| formula | space group | system | theory | remark | result |
|---|---|---|---|---|---|
| rhombohedral Ag4SrSb2 | R-3m | - | HSE06 | - | formation enthalpy -0.4 eV/atom |
| half-Heusler MgPtSb | F-43m | - | r²SCAN | without LO-TO splitting | highest Γ-point phonon frequency 239 cm^-1 |
| NaAlI4 | I-4 | - | HSE06 | - | incompressibility 3 GPa |
| nine-layer rhombohedral BaRuO3 | - | +1.8% shear strain between [1-100] and [11-20] | r2SCAN+SOC | - | theoretical bandgap 0.0 eV |